WRu5 in P-62m, (10-10) surface, 16.3 Å film | TM (remark: doubtful: it includes the strain energy of another functional's geometry) | E_surf 3.89 J/m2
AlAgYLa in F4̄3m, neutral v_La center, 32-atom simulation cell | PBEsol | DOS within ~0.4 eV of EF 0.917 states/eV per atom